First-principles data

Ge(100)-(2×1), with one OH and one H on each dimer, and every OH on the same side of the row, C atom (in C8H25HfN4; bonded to 3 H and N; C-N 1.45 Å; one of 4 alike) of reacted Hf(NMe2)4 (turned into C8H26HfN4O (with H2O from the slab, on Ge and O)), coverage 0.78 per nm²
functional: HSE06 ΔSCF on r2SCAN+rVV10 geometries
remark: not checked against measurements; other products may be lower
carbon 1s core-electron binding-energy shift relative to C bonded to 3 H and N in gaseous Hf(NMe2)4, averaged over 8 such atoms: -1.17 eV

a shorted capacitor of wurtzite Al0.67Sc0.33N (0001) between Ti-ended TiN(111) electrodes, 8 cation planes thick, ordered alloy with zigzag chains of the rarer cation, rock-salt TiN strained to fit the film, single domain, with Mg in place of all the outermost cations at its top interface, at the bottom electrode
functional: r2SCAN+rVV10
remark: this method missed its lab check; the electrode is strained by up to 5.6%; an interface reacted; includes any change in the interface's bonding
electron barrier change ΔΦ_n upon polarization switching (away from the electrode minus toward it): -1.21 eV
effective screening length: -0.049 Å

atomic H adsorbed on Al/Ir-terminated IrAl(110) precovered with 4.9 I per nm², 1.02 nm² cell
functional: rev-vdW-DF2
remark: this method missed its lab check on clean surfaces
ΔE_form, H2(g) reference: -0.32 eV
change in adsorbate binding energy from the clean surface (positive = weakened, negative = strengthened): 0.30 eV

α-cristobalite SiO2(101) with 4.9 Q³ silanols/nm², N atom (in C10H26MoN3O; bonded to 2 C and Mo) of the adsorbed product of the step O-Mo(NtBu)2(NMe2)* + H2O → O-Mo(NtBu)(NHtBu)(NMe2)(OH)* (earlier: Mo(NtBu)2(NMe2)2 binds at O-H and loses NMe2 as HNMe2), θ = 0.61 nm⁻²
functional: r2SCAN on r2SCAN+rVV10 geometries
remark: the product may have lower forms
net Bader charge of the nitrogen atom in the ground state: -1.18 e
Bader charge of N with the core hole (hole charge included): -1.14 e
Bader electron gain ΔN of the adsorbate in response to core ionization (overestimates the transferred charge): 0.14

a-HfO2 surface prepared with 6.7 OH per nm² and then dosed to an uptake of 6.7 HCl per nm², A = 1.20 nm² per surface cell
functional: r2SCAN+rVV10
remark: a rebuilt layer, which a real surface needn't reach; from a provisional projection; one patch of a glass that a learned potential made
initial mean ICOHP of intact Hf–O backbonds, surface Hf later bonded to 1 added Cl: -4.23 eV

m-zirconium dioxide, C on the O site paired with Nb on the Zr site (CO–NbZr), charge 0, spin 1/2, on the O site with 4 Zr at a mean 2.21 Å, about C1 symmetry, nucleus: Zr with 6 O at 2.04 to 2.32 Å and 1 C at 2.27 Å, 2.27 Å from the atom with the most spin
functional: DD-PBE0 on HSE06 geometries
remark: hardly checked against measurements for such a metal; this charge is never the stable one; the isotropic part lacks core polarization
axial hyperfine parameter b of ⁹¹Zr (defined by A∥ = a + 2b): -5.33 MHz

reaction PtO(Cp)* → Pt(Cp)* + O* on Pt(111)
functional: RPBE//rev-vdW-DF2
remark: an adsorbate's ring lies on the surface, and has nearly left its metal
E_TS − E_IS, with the adsorbed reactant as initial state: 0.24 eV

Cu(100) (clean surface), O atom (bonded to O, and to 2 Cu of the surface; one of 2 alike) of intact adsorbed O2, θ = 0.99 nm⁻²
functional: r2SCAN on r2SCAN+rVV10 geometries
net Bader charge of the oxygen atom in the ground state: -0.56 e
Bader charge of O with the core hole (hole charge included): -0.42 e
Bader electron gain ΔN of the adsorbate in response to core ionization (overestimates the transferred charge): 0.78

bare α-Al2O3(0001) slab, band of the antisymmetric Al-O stretch of O bonded to three Al and Mo (mixed with the Al-F stretch of F bonded to Al and Mo; the lower in wavenumber of 2 such; one mode per cell) at the reacting site after the step MoF6 → MoF5* + F*, A_cell = 1.4 nm²
functional: rev-vdW-DF2
remark: the product may have lower forms
average bond length for the stretching mode: 1.864 Å

amorphous indium-gallium oxide (2:1 In:Ga), O atom (bonded to 3 In and 1 Ga; 2.66 Å from the defect) at interstitial H (charge -1; as H on metal; nearest metals Ga at 1.6 Å, In at 2.5 Å, In at 2.8 Å, In at 3.0 Å and Ga at 3.2 Å)
functional: r2SCAN meta-GGA
remark: not checked against measurements; a learned potential made the glass; usually not the lowest form at this charge; without the cell's charged background, about 0.2 eV higher per unit of positive charge; with the core hole its sign may differ
initial-state O 1s core-level shift (CLS) from the mean O binding energy in the defect-free film: -0.09 eV
initial-state chemical shift of the O 1s XPS binding energy from the same atom's defect-free value: -0.05 eV

bare β-Si3N4(0001), C atom (in C2F2; bonded to C and F, and to Si of the surface) of reacted hexafluorobutadiene (split into C2F3 (on N and Si), C2F2 (on N and Si) and F (on Si)), coverage 0.67 per nm²
functional: PBEsol ΔSCF on r2SCAN+rVV10 geometries
remark: not checked against measurements; the surface is metastable, as it has a lower form; other products may be lower
carbon 1s core-level binding-energy shift relative to carbon bonded to 2 carbon and F in gaseous C4F6: -2.65 eV

otherwise adsorbate-free Si(001)-2×1 at +1.5% in-plane strain, reaction SiH2Cl* → SiHCl* + H* (decomposition of an adsorbed fragment; the group's H moves to a surface Si atom that is two bonds from its site) at the two atoms of one dimer (Si-SiH2Cl and Si-Cl), lateral cell area of 2.44 nm²
functional: transition-state theory on HSE06-D3(BJ)//r2SCAN+rVV10
remark: r2SCAN+rVV10 missed its lab check on barriers; a bare dimer is flat rather than buckled in some state; a spin crossing wasn't calculated; on this stretched face a flat dimer may be lower; the reference surface relaxed to a lower form
log₁₀ of the first-order rate constant for barrier crossing at 400 °C, in s⁻¹: 5.5
log₁₀ of the first-order rate constant for barrier crossing at 600 °C, in s⁻¹: 7.2
log₁₀ of the first-order rate constant for barrier crossing at 800 °C, in s⁻¹: 8.3
log₁₀ of the first-order rate constant for barrier crossing at 1000 °C, in s⁻¹: 9.1

4H-SiC(0001):OH, with a 1:1 ratio of OH to top-layer Si atoms, ordered monolayer of the silanetriol C6H3F5O3Si (O-H* + R-Si(OH)3 → O-Si(OH)2R* + H2O, R = pentafluorophenyl), 4.07 molecules/nm², 2 per cell
functional: optB88-vdW on rev-vdW-DF2 geometries
remark: this kind of calculation missed its lab check; on the hexagonally stacked one of this polytype's two terraces; such changes were mostly too negative; the silanes aren't cross-linked; the uncoated slab has two close forms, which differ in work function
ΔΦ (vacuum level shift, no band bending): 0.53 eV

amorphous InGaZnO4 surface with 6.9 OH groups per nm², band of the O-H stretch of hydrogen-bonded OH bonded to Ga and In (one mode per cell) at the reacting site after the step O-H* + AlMe3 → O-AlMe2* + CH4, A_cell = 1.2 nm²
functional: r2SCAN+rVV10
remark: one small patch, and a learned potential made the glass; the product may have lower forms
average bond length for the stretching mode: 0.979 Å
Cartesian interatomic force constant along the bond: 41.6 eV/Å²
HB length (H...O): 1.84 Å

Rh(111) (clean surface), C atom (bonded to H and 2 C, and to Rh of the surface; one of 6 alike) of intact adsorbed CoCp2, θ = 1.01 nm⁻²
functional: r2SCAN ΔSCF on r2SCAN+rVV10 geometries
remark: its lab check passed, but had no case like this; partly dissociated, with a bond stretched by over 18%; includes a rearrangement of the slab
C 1s core-level binding energy (CLBE, Fermi-level reference, aligned to one measured peak): 284.22 eV

amorphous In3GaZn2O8 with an amorphous HfO2 overlayer, interstitial O (charge 0; 0.4 Å into the amorphous In3GaZn2O8 from the interface; nearest its centre are O at 0.0 Å, O at 1.5 Å and Zn at 2.1 Å) in a stack
functional: PBEsol on HSE06 geometries
remark: atoms' shifts narrowly missed their lab check; one small model of the interface
initial-state O 1s core-electron binding energy shift (ΔCEBE) induced by the defect on one atom lying 2.8 Å from its centre, the 2nd of 3 classes at that radius from highest to lowest value: -0.12 eV
initial-state O 1s core-electron binding energy shift (ΔCEBE) induced by the defect on one atom lying 2.8 Å from its centre, the highest in value of 3 classes at that radius: 0.01 eV
defect-induced O 1s core-level binding-energy shift without final-state effects, for an individual atom 2.9 Å from the defect centre: 0.09 eV
mean initial-state O 1s core-electron binding energy shift (ΔCEBE) induced by the defect on 2 atoms lying 3.1 Å from its centre: 0.00 eV
defect-induced Hf 4f core-level binding-energy shift without final-state effects, for an individual atom 3.2 Å from the defect centre: 0.01 eV
defect-induced Ga 2p core-level binding-energy shift without final-state effects, for an individual atom 3.3 Å from the defect centre: 0.02 eV

the reaction Si2H6* → SiH3SiH2* + H* on Si-terminated CoSi2(111) precovered with 2.7 (Cp) per nm², 1.49 nm² cell
functional: harmonic transition-state theory on optB88-vdW//rev-vdW-DF2
remark: the same calculation in rev-vdW-DF2 missed its lab check on clean surfaces' barriers; the layer rearranges into a higher form than its reference, and a lower one may exist; the barrier may be far too high, as the path may not begin at the reactant's lowest pose; the search may have missed a lower arrangement of the layer; DFT didn't follow the whole path
log10 of the reverse reaction rate per site in s⁻¹ at unit coverages and 300 °C: 3.7

Mo(110) (clean), band of the antisymmetric C-H stretch of CH3 bonded to C (mixed with the C-H stretch of CH bonded to two C and two Mo; one mode per cell) at the reacting site after the step Pt(MeCp)Me3 → Pt(MeCp)Me2* + Me*, A_cell = 1.1 nm²
functional: rev-vdW-DF2
remark: not checked against measurements; other bonds also changed, which the equation doesn't show; the product may have lower forms
integrated IR absorption intensity per cell, polarised along the surface normal: 0.2 km/mol

GaAs (gallium arsenide) (F-43m), Ge on Ga's site at the Ga core of the 90° Shockley partial, Burgers vector 1/6⟨112⟩, line along ⟨110⟩, glide plane (111), core structure: glide set, with the double-period reconstruction, one defect per 16.0 Å of line
functional: r2SCAN meta-GGA
remark: this method missed its lab check in Si; includes the potential of a charged line, which depends on the cell
defect–dislocation interaction energy, attraction counted as positive, Fermi energy 0.21 eV above the valence band edge: 0.83 eV
defect–dislocation interaction energy, attraction counted as positive, Fermi energy 0.82 eV above the valence band edge: 0.83 eV

normal Si–Si bond plus one extra F atom near the interface of SiO2 with Si0.75Ge0.25(001) pseudomorphically strained to Si, in the Si0.75Ge0.25, 1.5 Å away from interface 1
functional: r2SCAN meta-GGA
remark: one site in one model; the passivant doesn't stay bonded at the defect; the defect moves or rebonds away from this site; its depth differs with its charge; not checked against measurements
binding energy E_b referenced to an isolated F atom, positive for a bound state, with the defect charge unchanged at 0: 4.62 eV
E_b vs. free F atom (E_F = E_V of Si0.75Ge0.25, positive when bound): 4.62 eV
energy gain on capture of a neutral F atom from vacuum (Fermi level at the centre of the Si0.75Ge0.25 gap, positive if exothermic): 4.62 eV
energy cost of removing the bound F as a free atom with E_F at the conduction band edge of Si0.75Ge0.25: 4.74 eV

aqueous-phase OH⁻ attack cleaving the Zr–N linkage of the ZrF3-NH2 cluster representing an oxidized zirconium nitride surface, 3 extra explicit H2O, [etchant] = 1 M, hydrolysis pathway
functional: LC-ωPBE-D3(BJ)/SMD//B3LYP-D4
remark: this method missed its lab check; includes the metal's uptake of water; the metal may hold too few waters
ΔG(separated reactants → reactant complex) at 25 °C: -185.2 kJ mol⁻¹
Gibbs energy of the activated complex for zirconium–nitrogen bond rupture minus that of the isolated reactants at 25 °C: -134.8 kJ mol⁻¹
relative free energy of the product complex (PC) at 25 °C, with the sum of the isolated reactants set to zero: -176.1 kJ mol⁻¹

wurtzite aluminum nitride, B on the Al site paired with Li on the Al site (BAl–LiAl), charge 0, spin 1, about C1 symmetry, nucleus: B with 4 N at 1.61 to 1.66 Å, part of the defect, 1.61 Å from the atom with the most spin
functional: PBEsol on HSE06 geometries
isotropic hyperfine parameter a for ¹¹B: -8.44 MHz
b(¹¹B) (A∥ = a + 2b): 0.91 MHz
¹¹B quadrupolar coupling constant C_Q: 0.30 MHz
site spin magnetisation (Voronoi-cell integration): -0.006 electrons

amorphous 2:3:1 indium-gallium-zinc oxide, O atom (of those within 4 Å) whose 1s level changes most at an O vacancy (charge 0)
functional: r2SCAN with half a core hole
remark: such values missed their lab check; a learned potential made the glass; some sites may ionize in a larger cell; some sites include a lasting rearrangement of the glass
O K-edge onset (σ = 0.25 Mb, 1 eV broadening, calibrated to expt. ZnO peak, avg. of 32 sites): 531.68 eV
O K-edge onset (σ = 0.25 Mb, 1 eV broadening, calibrated to expt. ZnO peak, min. of 32 sites): 530.29 eV
O K-edge XANES onset energy (maximum across 32 sites, 0.25 Mb cross-section criterion, 1 eV broadening, energy scale aligned with the measured ZnO peak): 533.30 eV
1σ width of the distribution of O K-edge absorption onset energies over 32 sites: 0.70 eV
O K-edge absorption onset averaged over the 6 sites bonded to 2 In and 1 Ga (0.25 Mb threshold, 1 eV broadening, calibrated to the measured ZnO peak): 531.33 eV
3-site average of the K-shell photoabsorption threshold E_th of O in a coordination environment of 2 In, 1 Ga and 1 Zn (0.25 Mb crossing, 1 eV smearing, calibrated to the experimental ZnO peak position): 532.08 eV

the reaction O3* → O2* + O* on Ru(0001) precovered with 9.8 O per nm², 1.02 nm² cell
functional: harmonic transition-state theory on RPBE//rev-vdW-DF2
remark: any barrier to entering the layer is left out; no saddle was found on the path
log10 of the reactive uptake coefficient at 300 °C, excluding site blocking by the layer: 0.0